Calculated properties

Task: estimate the PBEsol result for trigonal GeSn6C (P3m1) (+2.4% biaxial strain in the (0001) plane).
Answer: mean density of states in a window of roughly ±0.2 eV centred on E_F 0.355 states/eV per atom, energy difference ΔE with respect to the unstrained lattice 9.310 meV per atom and average in-plane stress (tensile positive) 2.044 GPa

Task: estimate the PET-MAD-S 1.6 (machine-learned potential) result for orthorhombic Ca2MgSe3 (Immm).
Answer: frequency of the lowest Γ-point optical mode (negative values denote imaginary frequencies) 47.64 1/cm

Q: What does LC-ωPBE give for HgZnS2 (P3m1)?
A: The calculated bandgap is 6.14 eV.

Q: What does LDA give for orthorhombic HfSn3Zr4N2 (Fmmm) (on the lattice of HfTi3Zr4N2) (remark: doubtful)?
A: The mean density of states in a window of roughly ±0.2 eV centred on E_F is 0.507 states/eV per atom.

Task: estimate the HSE12s result for monoclinic La2Ag2O5 (C2/m) (at 8 GPa).
Answer: atomic volume 14.1 A^3/atom

Q: What does PBEsol give for tetragonal LiAgGa2S4 (I-4) (remark: without LO-TO splitting)?
A: The maximum zone-center phonon frequency (no LO-TO splitting) is 369 1/cm.

Task: estimate the mBEEF result for cubic Rh2CuGe (Fm-3m).
Answer: atomic volume 12.8 A^3/atom

Task: estimate the HSE06 result for AgInGa4S4Se4 (P-42m).
Answer: formation energy per atom -0.67 eV/atom

Task: estimate the r²SCAN result for cubic BaSrGe2O6 (Fm-3m).
Answer: calculated smallest direct gap 0.381 eV

Task: estimate the SevenNet-0 (machine-learned potential) result for monoclinic VNiSi (C2/m) (remark: doubtful: it relaxed to a cell whose proportions differ from the given one's by over 8%).
Answer: bulk modulus B 157 GPa

Task: estimate the GLLB-SC result for rhombohedral BaTiO3 (R3m) (+1.5% uniaxial strain along [11-20]).
Answer: calculated smallest direct gap 4.538 eV
Experimentally, unstrained BaTiO3 (P4mm) has a smallest direct gap of 3.05 eV (298 K, optical absorption).

Task: estimate the MACE-MPA-0 (machine-learned potential) result for rhombohedral BiCuSeTe (R-3m).
Answer: atomic volume 28.2 A^3/atom

Q: What does HISS give for rhombohedral SrZn2Ga (R-3m)?
A: The bulk modulus B is 43 GPa.

Task: estimate the HSE06 result for tetragonal BaSr2MgO (P4/mmm).
Answer: calculated bandgap 0.00 eV

Q: What does SOGGA give for rhombohedral Au2CuSb2Sn (R3m) (remark: doubtful: it includes the strain energy of another functional's geometry)?
A: The formation energy per atom is 0.01 eV/atom.

Task: estimate the HSE06 result for rhombohedral InGa2B2As5 (R3m) (at 6 GPa).
Answer: calculated smallest direct gap 0.341 eV

Q: What does r²SCAN give for K4InI4Br (Cm)?
A: The average high-frequency dielectric constant is 3.264 and the isotropically averaged refractive index n(λ → ∞) is 1.806.

Task: estimate the r²SCAN result for C15 NbCo2 (Fd-3m) (+2% uniaxial strain along [111]).
Answer: length of lattice vector a 6.697 Å, crystallographic density D_x 9.328 g/cm3, average nearest-neighbor distance ⟨d_NN⟩ 2.491 Å, minimum first-shell distance around Nb 2.757 Å, distance from niobium to the furthest atom in its first coordination sphere 2.922 Å and average transverse strain -0.509 %
Experiment gives unstrained NbCo2 (MgCu2 type, Fd-3m) a = 6.755 Å.

Q: What does r²SCAN give for cubic Sc3FeO (Pm-3m) (-1.5% biaxial strain in the (111) plane, other dimensions held)?
A: The frequency of the lowest Γ-point optical mode (negative values denote imaginary frequencies) is 129.8 1/cm.

Task: estimate the PET-OMat-S (machine-learned potential) result for Hg4Se3Te (R3m) (on the lattice of Cd4Se3Te).
Answer: frequency of the lowest Γ-point optical mode (negative values denote imaginary frequencies) 18.34 1/cm

Q: What does r²SCAN give for cubic AgZnF3 (Pm-3m)?
A: The formation energy per atom is -1.99 eV/atom.

Task: estimate the r²SCAN result for Ge5C (P21) (+4.5% uniaxial strain along [010]) (remark: doubtful).
Answer: energy difference ΔE with respect to the unstrained lattice 1.537 meV per atom

Task: estimate the r2SCAN+D3(BJ) result for monoclinic HfSn2S4Se2 (Cm) (-2.4% biaxial strain in the (001) plane).
Answer: frequency of the lowest Γ-point optical mode (negative values denote imaginary frequencies) 42.29 1/cm

Q: What does r²SCAN give for trigonal In4NAs2P (P3m1)?
A: The formation energy per atom is -0.14 eV/atom.

Task: estimate the PBEsol result for monoclinic magnesium pyrovanadate (C2/m).
Answer: aggregate shear-wave velocity V_S 3.628 km s⁻¹ and Debye temperature derived from elastic moduli 528.2 K

Task: estimate the GFN1-xTB (tight binding) result for tetragonal GaAl2P3 (I-4m2) (+1.2% uniaxial strain along [001]).
Answer: energy difference ΔE with respect to the unstrained lattice 0.661 meV per atom and uniaxial stress (+ tensile, − compressive) 0.818 GPa

Task: estimate the HSE06 result for tetragonal La2Co2PbSi (P4mm).
Answer: mean density of states in a window of roughly ±0.2 eV centred on E_F 0.221 states/eV per atom, spin polarization near the Fermi level -11.34 % and highest spin moment of any atom 1.966 μ_B

Q: What does r²SCAN give for tetragonal Mo2Ru (P4/mmm)?
A: The calculated bandgap is 0.00 eV.

Q: What does PBEsol give for tetragonal Ta4Pd (I4/mmm)?
A: The mean density of states in a window of roughly ±0.2 eV centred on E_F is 0.997 states/eV per atom, the G_Hill is 53.10 GPa, the VRH-averaged elastic modulus E is 147.2 GPa, the C11 is 266.7 GPa, the C12 is 219.1 GPa and the C13 is 173.6 GPa.

Q: What does r²SCAN give for Hg4SSe2Te (P-4m2)?
A: The crystallographic density D_x is 7.739 g/cm3, the average nearest-neighbor distance ⟨d_NN⟩ is 2.667 Å, the length of lattice vector a is 4.414 Å, the cell length c is 12.33 Å and the ⟨d_NN⟩ (Hg site, 4-fold coordination) is 2.694 Å.

Task: estimate the r²SCAN result for rhombohedral SnZrCl6 (R-3) (-0.8% uniaxial strain along [0001]).
Answer: energy difference ΔE with respect to the unstrained lattice 0.137 meV per atom and uniaxial stress (+ tensile, − compressive) -0.193 GPa

Task: estimate the r²SCAN result for tetragonal IrPt4 (I4/m).
Answer: frequency of the lowest Γ-point optical mode (negative values denote imaginary frequencies) 98.17 1/cm